Simulation summary

YTaN2 [Pnma], dilute P solute
functional: r²SCAN
N-site substitutional solution enthalpy of P: 0.15 eV
enthalpy of solution of P substituting for N at the solubility limit: 2.31 eV
misfit volume of substitutional phosphorus on the nitrogen sublattice: 11.8 Å3

Hf$_2$BN [Cmcm], dilute P solute
functional: r²SCAN
N-site substitutional solution enthalpy of P: -1.03 eV
enthalpy of solution of P substituting for N at the solubility limit: 2.04 eV
misfit volume of substitutional phosphorus on the nitrogen sublattice: 13.4 Å3

Hf2InN [P63/mmc], dilute P solute
functional: r²SCAN
N-site substitutional solution enthalpy of P: -1.68 eV
enthalpy of solution of P substituting for N at the solubility limit: 1.10 eV
misfit volume of substitutional phosphorus on the nitrogen sublattice: 14.1 Å3

HfTi3N4 [Cmmm], dilute P solute
functional: r²SCAN
N-site substitutional solution enthalpy of P: 0.83 eV
enthalpy of solution of P substituting for N at the solubility limit: 2.79 eV
misfit volume of substitutional phosphorus on the nitrogen sublattice: 11.5 Å3